## monoclinic gallium sesquioxide, Bi substituting for Ga (BiGa), neutral defect on the octahedrally coordinated Ga site
r²SCAN results
nearest-neighbor Bi–O distance: 2.23 Å
radial force constant of the shortest Bi–O pair: 7.1 eV/Å²
Bi–O distance (2nd to 3rd nearest O atoms): 2.25 Å
bond-stretching force constant between bismuth and each of its 2nd to 3rd closest oxygen atoms: 6.7 eV/Å²
d(Bi–O) for the 4th nearest O atom: 2.32 Å
spring constant along the line from bismuth to the 4th closest oxygen atom: 3.8 eV/Å²